DFT results

r2SCAN+rVV10 gives TaCo2As3 (Pn-3m) a crystal density of 9.42 g/cm3, an E_hull (compound itself excluded from the hull) of 280 meV/atom, a crystal binding energy relative to isolated atoms of 4.69 eV atom⁻¹ and a N(EF) of 0.89 per eV per atom.
r²SCAN gives Hf3CdB4 (P-6m2) a crystal density of 11.15 g/cm3, an E_hull (compound itself excluded from the hull) of 23 meV/atom, a crystal binding energy relative to isolated atoms of 6.42 eV atom⁻¹ and a N(EF) of 0.22 per eV per atom.
r2SCAN+U predicts that Mn3O4Sr (P21) has a crystal density of 4.79 g/cm3 and an E_hull (compound itself excluded from the hull) of 26 meV/atom.
r2SCAN+rVV10 gives RuWO4N (C2/c) a crystal density of 7.87 g/cm3, an E_hull (compound itself excluded from the hull) of 59 meV/atom and a crystal binding energy relative to isolated atoms of 6.01 eV atom⁻¹.
r²SCAN predicts that IrMg3O5 (P-1) has a crystal density of 6.00 g/cm3, an E_hull (compound itself excluded from the hull) of 88 meV/atom and a crystal binding energy relative to isolated atoms of 5.15 eV atom⁻¹.
r²SCAN gives Na4SSe4W (P212121) a crystal density of 3.80 g/cm3, an E_hull (compound itself excluded from the hull) of 47 meV/atom and a crystal binding energy relative to isolated atoms of 3.49 eV atom⁻¹.
r²SCAN gives La2AlCr2N5 (Cmcm) a crystal density of 6.12 g/cm3, an E_hull (compound itself excluded from the hull) of 170 meV/atom, a crystal binding energy relative to isolated atoms of 5.36 eV atom⁻¹ and a N(EF) of 0.32 per eV per atom.
r²SCAN predicts that BeThN2 (I-42d) has a crystal density of 9.30 g/cm3, an E_hull (compound itself excluded from the hull) of 454 meV/atom and a crystal binding energy relative to isolated atoms of 5.96 eV atom⁻¹. In the lab, BeThN2 (hexagonal) shows a density of 9.464 g/cm³ (X-ray density).
r²SCAN gives Bi2CaS6Zr (C2) a crystal density of 4.63 g/cm3, an E_hull (compound itself excluded from the hull) of 50 meV/atom and a crystal binding energy relative to isolated atoms of 4.20 eV atom⁻¹.
r²SCAN gives Ag3B3Hf2 (Cmcm) a crystal density of 11.06 g/cm3, an E_hull (compound itself excluded from the hull) of 52 meV/atom, a crystal binding energy relative to isolated atoms of 5.55 eV atom⁻¹ and a N(EF) of 0.25 per eV per atom.
r2SCAN+rVV10 predicts that Ir2O7Si (P2) has a crystal density of 7.40 g/cm3, an E_hull (compound itself excluded from the hull) of 75 meV/atom, a crystal binding energy relative to isolated atoms of 5.44 eV atom⁻¹ and a N(EF) of 0.32 per eV per atom.
r2SCAN+rVV10 predicts that Nb2Se5Zn2 (P21/c) has a crystal density of 6.06 g/cm3, an E_hull (compound itself excluded from the hull) of 85 meV/atom and a crystal binding energy relative to isolated atoms of 4.24 eV atom⁻¹.
r²SCAN predicts that TaZn2 (Fd-3m) (no spin) has a crystal density of 11.87 g/cm3, a crystal binding energy relative to isolated atoms of 3.79 eV atom⁻¹ and a N(EF) of 0.376 per eV per atom.
r²SCAN gives As2BaHg2O8 (P-1) a crystal density of 7.30 g/cm3 and a crystal binding energy relative to isolated atoms of 3.86 eV atom⁻¹.
r²SCAN predicts that GeMnZn (P4/nmm) has a crystal density of 6.87 g/cm3, a crystal binding energy relative to isolated atoms of 2.93 eV atom⁻¹ and a N(EF) of 0.481 per eV per atom.
r²SCAN gives zirconium nitride (Immm) (ISPIN = 1) a crystal density of 6.90 g/cm3, a crystal binding energy relative to isolated atoms of 6.75 eV atom⁻¹ and a N(EF) of 0.437 per eV per atom. As measured, ZrN (Fm-3m) has a density of 7.32 g/cm³ (theoretical density). As measured, ZrN (NaCl type, Fm-3m) has a cohesive energy of 7.25 eV per atom.
r2SCAN+rVV10 predicts that AgBiCa (Pnma) has a crystal density of 7.57 g/cm3, a crystal binding energy relative to isolated atoms of 3.28 eV atom⁻¹ and a N(EF) of 0.004 per eV per atom.
r²SCAN predicts that Ca4MgPdSi2 (I4/mcm) has a crystal density of 3.06 g/cm3, an E_hull (compound itself excluded from the hull) of 47 meV/atom, a crystal binding energy relative to isolated atoms of 3.48 eV atom⁻¹ and a N(EF) of 0.18 per eV per atom.
GGA-PBEsol gives Fe2VGe (Fm-3m) a crystal density of 8.60 g/cm3, an E_hull (compound itself excluded from the hull) of 8 meV/atom and a N(EF) of 0.60 per eV per atom.
r2SCAN+rVV10 predicts that vanadium pentoxide (Cmcm) has a crystal density of 3.75 g/cm3, an E_hull (compound itself excluded from the hull) of 62 meV/atom and a crystal binding energy relative to isolated atoms of 5.89 eV atom⁻¹. As measured, V2O5 (Pmmn) has a cohesive energy of 5.68 eV per atom (atomization enthalpy at 298 K, from measured heats, thermochemical cycle). As measured, V2O5 (orthorhombic, Pmmn) has a density of 3.35 g/cm³ (theoretical density).
r2SCAN+rVV10 predicts that AsIrS3 (Cc) has a crystal density of 6.05 g/cm3, an E_hull (compound itself excluded from the hull) of 137 meV/atom and a crystal binding energy relative to isolated atoms of 4.27 eV atom⁻¹.
r²SCAN predicts that Ca2O5Sr3 (P21/m) has a crystal density of 4.45 g/cm3, an E_hull (compound itself excluded from the hull) of 27 meV/atom and a crystal binding energy relative to isolated atoms of 5.42 eV atom⁻¹.
r²SCAN predicts that Sc3AlN4 (Pmn21) has a crystal density of 4.04 g/cm3, an E_hull (compound itself excluded from the hull) of 41 meV/atom and a crystal binding energy relative to isolated atoms of 6.36 eV atom⁻¹.
r2SCAN+U+rVV10 predicts that MnFeO2(OH) (Pnnm) has a crystal density of 4.61 g/cm3 and an E_hull (compound itself excluded from the hull) of 51 meV/atom.